Computed values

| formula | case | theory | remark | result |
|---|---|---|---|---|
| O interstitial in low-density amorphous InGaZnO$_4$ (5.53 g/cm³) | site-averaged | HSE06 | a learned potential made the glass; not checked against measurements, and a related check on crystals missed | transition level above valence band (0/-2) 1.41 eV |
| C on Se's site in free-standing monolayer InSe | - | HSE06 | - | most stable charge with Fermi level in mid gap 0.00 e; highest stable charge 1 e; lowest stable charge -1 e |